Crystal	System	Theory	Remark	Vertical defect level above the valence band edge of amorphous ZrO₂, charge state +1 to 0 [eV]	Lattice relaxation energy following the vertical +1 → 0 transition [eV]	Vertical defect level above the valence band edge of amorphous ZrO₂, charge state 0 to +1 [eV]	Lattice relaxation energy following the vertical 0 → +1 transition [eV]	Mass-weighted displacement ΔQ between charge states +1 and 0 [amu^½ Å]
V_O near the a-ZrO₂/a-Al₂O₃ interface	a-Al₂O₃ side, 1.1 Å from interface 2, local coordination 2 Al + 1 Zr	DFT-HSE06	one site in one model; a metastable level; this method missed its lab check	5.08	1.39	2.16	1.53	3.5